DFT results

Within r2SCAN on HSE06 geometries, the (Zr<sub>Al</sub>–V<sub>Al</sub>) defect complex in wurtzite aluminium nitride (space group P6<sub>3</sub>mc) (charge 0, spin 1, about Cs symmetry, nucleus: N with 4 Al at 1.89 to 1.90 Å, 2.89 Å from the atom with the most spin, mean of 2 alike) (remark: in a test radical the isotropic part was over 25% off the all-electron value) is found to have an isotropic hyperfine parameter A<sub>iso</sub> of ¹⁴N of 2.51 MHz and a ¹⁴N anisotropic hyperfine constant b (A∥ = a + 2b) of 1.25 MHz.
Mn<sub>Ga</sub> in wurtzite gallium(III) nitride (charge +1, spin 3/2, about Cs symmetry, nucleus: N with 1 Mn at 1.88 Å and 3 Ga at 2.00 to 2.01 Å, 1.88 Å from the atom with the most spin) was studied in DD-PBE0 on HSE06 geometries, where its isotropic hyperfine parameter A<sub>iso</sub> of ¹⁴N equals -3.24 MHz, its ¹⁴N anisotropic hyperfine constant b (A∥ = a + 2b) equals -2.08 MHz, its ¹⁴N nuclear quadrupole coupling constant equals 1.29 MHz and its spin density integrated over the atom's Voronoi cell equals -0.070 electrons.